Computed values

crystal  symmetry  method  result
Hg3O2(SO4)  P31  HSE06 hybrid DFT  theoretical band gap 2.11 eV
Sc6MgAl5  Cmmm, orthorhombic  r2SCAN meta-GGA  absorption cross section per unit volume of a small sphere in water from 400 to 700 nm 15 μm²/μm³; absorption cross section per unit volume of a small sphere in water from 700 to 1350 nm 3.1 μm²/μm³
Pb3V2O8  R-3m  r2SCAN meta-GGA  average atomic basin volume of lead from Bader analysis 20.1 Å^3; average atomic basin volume of vanadium from Bader analysis 7.3 Å^3; average atomic basin volume of oxygen from Bader analysis 14.2 Å^3
Bi3O4F  C2, monoclinic  r2SCAN meta-GGA  theoretical Eg (direct) 3.04 eV; theoretical band gap including spin-orbit coupling 2.68 eV